Computed values

low-density amorphous InGaZnO$_4$ (5.24 g/cm³), O atom (bonded to 1 In, 1 Ga and 1 Zn; 3.00 Å from the defect) at interstitial H (charge +1; as a hydroxyl; nearest metals Zn at 2.4 Å, In at 2.6 Å, Zn at 2.6 Å, Zn at 2.8 Å and In at 2.9 Å) by r2SCAN meta-GGA (remark: not checked against measurements; a learned potential made the glass; without the cell's charged background, about 0.2 eV higher per unit of positive charge; with the core hole its sign may differ) -> initial-state O 1s binding-energy shift (relative to its element's mean in the defect-free film) 0.32 eV, initial-state O 1s binding-energy shift (relative to the same atom without the defect) 0.28 eV
amorphous In-Ga-Zn oxide (In:Ga:Zn = 2:1:1), O atom (bonded to 2 In and 2 Zn; 2.43 Å from the defect) at interstitial H (charge -1; as H on metal; nearest metals Zn at 1.7 Å, Zn at 1.8 Å, In at 2.1 Å, In at 3.1 Å and In at 3.3 Å) by r2SCAN meta-GGA (remark: not checked against measurements; a learned potential made the glass; usually not the lowest form at this charge; without the cell's charged background, about 0.2 eV higher per unit of positive charge; with the core hole its sign may differ) -> initial-state O 1s binding-energy shift (relative to its element's mean in the defect-free film) -0.09 eV, initial-state O 1s binding-energy shift (relative to the same atom without the defect) -0.31 eV